{"compound": "trigonal Y2CH2", "space_group": "No. 164", "system": "(11-20) slab, 3.6 Å film", "method": "DFT (PBEsol)", "surface energy [J m-2]": 1.33}
{"compound": "monoclinic ordered Ga0.4Al0.6P", "space_group": "No. 8", "system": "point defect Zn_Ga, 1 in 6", "method": "PET-MAD-S 1.6 (machine-learned potential)", "substitutional energy [eV]": 0.68}